β-SiC, Ni-on-Si substitution (Ni_{Si}), 3C polytype, charge 0, spin 1, about Cs symmetry, nucleus: Ni with 4 C at 1.95 to 1.96 Å, part of the defect and with the most spin by HSE (remark: transition-metal guests' couplings missed their lab check; much of the isotropic part may be the PAW potential's error; the orbital term is left out, and may be large) → A_iso(⁶¹Ni) 35.4 MHz
MgO, Ni-on-Mg substitution (Ni_{Mg}), charge +1, spin 1/2, about D4h symmetry, nucleus: Ni with 6 O at 1.94 to 2.13 Å, part of the defect and with the most spin by PBEsol on HSE06 geometries (remark: transition-metal guests' couplings missed their lab check; much of the isotropic part may be the PAW potential's error; the orbital term is left out, and may be large) → A_iso(⁶¹Ni) 38.6 MHz